Simulation summary

Compound & Symmetry & System & Functional & Remark & Result \\
\hline
clean InP(110) & - & surface P atom (bonded to 3 In, and to Zn of the adsorbate; 0.3 Å below the adsorbate-free surface's top heavy atom) beside the adsorbed product of the step ZnEt2 → ZnEt* + Et*, coverage 0.68 per nm² & r2SCAN+rVV10 & the product may have lower forms & shortest bond length P-In 2.52 Å; longest bond length P-In 2.70 Å; bond length P-Zn (to the adsorbate) 2.24 Å \\
rutile GeO2 & P4_2/mnm, no. 136 & Fe at the Ge position, charge 0, spin 1, about D2h symmetry, nucleus: Ge with 6 O at 1.87 to 1.91 Å, 2.86 Å from the atom with the most spin, mean of 2 alike & DD-PBE0 on HSE06 geometries & - & quadrupole coupling eQVzz/h of ⁷³Ge 20.1 MHz; net spin on the atom (in its Voronoi cell) -0.001 electrons \\
reaction Ni(CH2CHCH2)(Cp)* → Ni(CH2CHCH2)* + (Cp)* on Ni-terminated δ-Ni2Si(100) (axes b < a < c) precovered with 2.9 N(CH3)2 per nm² & - & 1.05 nm² cell & harmonic transition-state theory on optB88-vdW//rev-vdW-DF2 & the same calculation in rev-vdW-DF2 missed its lab check on clean surfaces' barriers; the barrier may be too high, as the path starts above the reactants' lowest state; the layer rearranges into a higher form than its reference, and a lower one may exist; may be too fast, as any rise to the separated fragments isn't counted & log10 of the reaction probability per collision from the gas (300 °C, if the layer doesn't block it) -5.1 \\
an intermediate of the gas-phase silylation IrCl(CO)3 + SiH2Cl2 → Ir(SiHCl2)(CO)3 + HCl & - & singlet, whose only reacting bonds are the old Ir-Cl and the new Ir-Si & r2SCAN-D4//ωB97X-D3(BJ) & not checked against measurements & enthalpy at 298 K relative to the separated reactants -67.2 kJ/mol \\
Au(111) (clean surface) & - & ordered monolayer of the carboxylic acid C8H8O2 (R-COOH → RCOO* + ½ H2, R = benzyl) & optB88-vdW on rev-vdW-DF2 geometries & not checked against measurements; without the herringbone reconstruction; a small difference, which magnifies errors & reaction energy per added molecule (on going from 3.43 to 3.92 per nm², negative if favourable) 0.0 eV; reaction energy per added molecule (on going from 3.92 to 4.58 per nm², negative if favourable) 0.1 eV \\
GaAs & F-43m & As on Ga's site at the Ga core of the perfect 60° dislocation, Burgers vector 1/2⟨110⟩, line along ⟨110⟩, glide plane (111), core structure: glide set, with a 5/7 ring and a single period, one defect per 16.0 Å of line & HSE06 on r2SCAN geometries & the same calculation in r2SCAN missed its lab check in Si & binding energy to the dislocation (positive if they attract, Fermi level at mid-gap, charge 0 at the core and +1 in the bulk) 2.39 eV; binding energy to the dislocation (positive if they attract, charge 0) 2.56 eV \\
AlTi2C & P6_3/mmc, no. 194 & Li at the Al position & r2SCAN & not checked against measurements; a structure wasn't relaxed in its final electronic state & solution energy (against bulk Li and bulk Al) 1.77 eV \\
zinc cluster of 4 atoms on Ru(0001) precovered with a complete H layer in fcc threefold hollows & - & - & r2SCAN+rVV10 & this method missed its lab check; reactions weren't searched for, so a lower one may exist & energy of a form that breaks surface bonds, relative to the lowest intact form 0.08 eV \\
amorphous multicomponent oxide with In, Ga and Zn cations in a mole ratio of 2:1:2 & - & Ga atom (bonded to 5 O; 3.56 Å from the defect) at an O vacancy (charge +2; the missing O was bonded to 3 In and 1 Zn; nearest metals Zn at 2.0 Å, In at 2.2 Å, In at 2.6 Å, Zn at 2.8 Å and In at 3.2 Å) & r2SCAN & not checked against measurements; a learned potential made the glass; without the cell's charged background, about 0.2 eV higher per unit of positive charge; with the core hole its sign may differ & initial-state Ga 1s binding-energy shift (relative to its element's mean in the defect-free film) -0.10 eV; initial-state Ga 1s binding-energy shift (relative to the same atom without the defect) -0.12 eV \\
clean MgO(100) & - & surface O atom (bonded to 3 Mg, and to Al of the adsorbate; 0.3 Å above the adsorbate-free surface's top heavy atom) beside the adsorbed product of the step AlMe3 → AlMe2* + Me*, coverage 0.71 per nm² & r2SCAN+rVV10 & the product may have lower forms & shortest bond length O-Mg 2.10 Å; longest bond length O-Mg 2.30 Å; bond length O-Al (to the adsorbate) 1.88 Å \\
ZnSe & - & P at the Se position, charge -1, atom: Zn with 1 P at 2.28 Å and 3 Se at 2.50 Å, 2.3 Å from the defect & PBEsol ΔSCF on r2SCAN geometries & such values missed their lab check, which had only other elements & core-level Zn 2p binding-energy shift (relative to the perfect crystal) -0.69 eV \\
the transition state of the gas-phase protolysis Pt(MeCp)(CH3)3 + CH3SH → Pt(CH3S)(CH3)3 + MeCpH & - & singlet path; MeCpH: 1-methylcyclopentadiene & ωB97X-D3(BJ) & - & magnitude of the imaginary frequency 966 cm-1; C-S distance (additional bond between the two reactants) 4.46 Å; C-S Mayer bond order (additional bond between the two reactants) 0.13; total Hirshfeld charge on the first reactant's atoms 0.04 e \\
clean Ge(100)-p(2×2) with buckled dimers & - & C atom (bonded to H, 2 C and Ru; C-C 1.44 to 1.49 Å, C-Ru 2.22 Å; one of 2 alike) of intact adsorbed Ru(EtCp)2, coverage 0.78 per nm² & PBEsol ΔSCF on r2SCAN+rVV10 geometries & not checked against measurements; partly dissociated, with a bond stretched by over 18% & core-level C 1s binding-energy shift (relative to C bonded to H, 2 C and Ru in gaseous Ru(EtCp)2, the higher in binding energy of 2 such) -0.99 eV \\
GaN & - & defect pair of Mn at the Ga position and Sn at the Ga position, charge +1, spin 2, about C1 symmetry, nucleus: Mn with 4 N at 1.94 to 2.06 Å, part of the defect and with the most spin & HSE06 & transition-metal guests' couplings missed their lab check; the orbital term is left out, and may be large & principal ⁵⁵Mn hyperfine value (smallest in size) -45.2 MHz; principal ⁵⁵Mn hyperfine value (middle in size) -106 MHz; principal ⁵⁵Mn hyperfine value (largest in size) -127 MHz; core-polarization part of the isotropic ⁵⁵Mn hyperfine coupling -235 MHz \\
reaction Co(CH3CH(CH3)NC(CH2)NCH(CH3)CH3)* → Co* + CH3CH(CH3)NC(CH2)NCH(CH3)CH3* on Co/Si-terminated CoSi2(110) & - & - & RPBE//rev-vdW-DF2 & this method puts whole depositions too far uphill & reaction energy (each species adsorbed separately) -0.36 eV \\
reaction RuCp2* → Ru(Cp)* + (Cp)* on Al/Ru-terminated RuAl(110) & - & - & r2SCAN+rVV10//rev-vdW-DF2 & the same calculation in rev-vdW-DF2 missed its lab check; the path may rise further; only an estimate, as no saddle converged; the slab's lower magnetic state isn't used & activation barrier from the adsorbed reactant 1.76 eV; energy of the transition state relative to the gas-phase reactant 0.76 eV \\
α-cristobalite SiO2(101) slab bearing 4.9 single silanols (≡Si-OH) per square nanometer of surface & - & band of the O-H stretch of OH bonded to Hf (the 3rd highest in wavenumber of 3 such; one mode per cell) at the reacting site before the step Hf-O-H* + Zr(NMe2)4 → Hf-O-Zr(NMe2)3* + HNMe2 (earlier: HfCl4 binds at O-H and loses Cl as HCl, then H2O replaces the grafted group's Cl with OH, releasing HCl (three times)), 1.6 nm² cell & PBEsol & not checked against measurements; rough, from few k-points & infrared intensity (per cell, summed over both in-plane directions) 53 km/mol \\
non-crystalline HfO2 carrying 6.7 OH per nm² of surface & - & C atom (bonded to 3 H and N) of intact adsorbed MeNH2, coverage 0.84 per nm² & r2SCAN ΔSCF on r2SCAN+rVV10 geometries & not checked against measurements; one small patch, and a learned potential made the glass & core-level C 1s binding-energy shift (relative to C bonded to 3 H and N in gaseous MeNH2) -0.78 eV; initial-state part of the C 1s shift (relative to C bonded to 3 H and N in gaseous MeNH2) 0.74 eV; final-state (screening) part of the C 1s shift (relative to C bonded to 3 H and N in gaseous MeNH2) -1.52 eV \\
MoOCl3 on CH3-precovered Mo(110) (7.1 CH3/nm²) & - & 1.12 nm² cell & RPBE//rev-vdW-DF2 & the same calculation in rev-vdW-DF2 missed its lab check on clean surfaces; the layer rearranges into a higher form than its reference, and a lower one may exist & adsorption energy (negative if bound) -0.01 eV \\
gaseous Co(C9H15O2)3 (C9H15O2 has SMILES CCCCC(C(C)=O)=C(C)[O-]) & - & from the crystal with space group P-1, 2 formula units per primitive cell & rev-vdW-DF2 & - & lowest harmonic wavenumber 8 cm-1 \\
ordered Hf0.5Zr0.5O2 & Pc, no. 7 & defect pair of a vacant O site and a H interstitial, on the O site with 2 Hf + 2 Zr neighbours at a mean 2.19 Å, net spin 0 μB at charge -1 and 1 μB at charge -2, in a metastable form at charge -2 & HSE06 + one-dimensional multiphonon theory & such values missed their lab check badly, and real capture can be far faster & direct multiphonon capture cross-section at 300 K (electron capture at charge -1) 6.8e-17 cm²; direct multiphonon capture cross-section at 150 K (electron capture at charge -1) 1.2e-17 cm²; direct multiphonon capture cross-section at 450 K (electron capture at charge -1) 1.6e-16 cm²; direct multiphonon capture coefficient at 300 K (electron capture at charge -1) 5.9e-10 cm³/s; activation energy of the capture cross-section near 300 K (electron capture at charge -1) 0.06 eV \\
amorphous multicomponent oxide with In, Ga and Zn cations in a mole ratio of 5:1:3 & - & O atom (of a hydroxyl; neighbours In at 2.18 Å (which has 5 O), In at 2.20 Å (6 O), Zn at 2.38 Å (5 O); H at 0.998 Å; 1.0 Å from the defect) at interstitial H (charge +1; as a hydroxyl; nearest metals Zn at 2.4 Å, Ga at 2.4 Å, In at 2.4 Å, In at 2.5 Å and Zn at 2.6 Å) & LAK with a full core hole on r2SCAN geometries & such values missed their lab check; a learned potential made the glass & shift of the onset of the O K-edge absorption (relative to the same atom without the defect) 2.07 eV; shift of the centroid of the O K-edge absorption (relative to the same atom without the defect) 0.98 eV \\
amorphous In-Ga oxide (In:Ga = 1:1) & - & O atom (bonded to 1 In and 2 Ga; 2.91 Å from the defect) at an O vacancy holding two H (charge +2; as one H on metal and a hydroxyl; the missing O was bonded to 2 In and 1 Ga; nearest metals Ga at 1.8 Å, In at 2.3 Å, In at 2.9 Å, In at 3.7 Å and Ga at 3.7 Å) & r2SCAN & such values missed their lab check; a learned potential made the glass & quadrupole coupling C_Q of ¹⁷O 6.20 MHz; field-gradient asymmetry η 0.23 \\
B-doped GaN (P63mc, 1.39% of Ga sites substituted, 6.1×10²⁰ cm⁻³) & - & periodic array of neutral dopants, at the undoped r2SCAN lattice, no spin-orbit coupling & TASK on r2SCAN geometries & not checked against measurements & shift of the valence band edge on doping (aligned at the host's cores) 0.009 eV; spectral weight kept by the valence band edge 98 %; share of the valence band edge on B 0.1 %; shift of the conduction band edge on doping (aligned at the host's cores) -0.018 eV; spectral weight kept by the conduction band edge 99 %; share of the conduction band edge on B 0.4 % \\